Calculated properties

Task: estimate the a search for surface states (r2SCAN+rVV10) result for Ga$_3$AsSe$_3$ [#25].
Answer: calculated gap at the face 0.95 eV

Q: What does a search for surface states (r2SCAN+rVV10) give for In3Ga3As2Se6 [Pm]?
A: The calculated gap at the face is 0.04 eV.

Task: estimate the a search for surface states (r2SCAN) result for ordered In$_{0.5}$Al$_{0.5}$P [#115] (face: (1 1 2)).
Answer: calculated gap at the face 1.56 eV

Task: estimate the a search for surface states (r2SCAN+rVV10) result for Nd$_3$AsSe$_3$ [#161] (remark: may differ on a face or cut of like energy; 4f levels left out).
Answer: calculated gap at the face 1.03 eV

Task: estimate the a search for surface states (r2SCAN+rVV10) result for NH$_4$TlGe$_2$Cl$_6$ [#7] (face: (0 1 0), atoms: as cut).
Answer: calculated gap at the face 2.80 eV

Task: estimate the a search for surface states (r2SCAN+rVV10) result for AgCuMgSiTe4 [I-4] (face: (1 0 2)).
Answer: calculated gap at the face 0.66 eV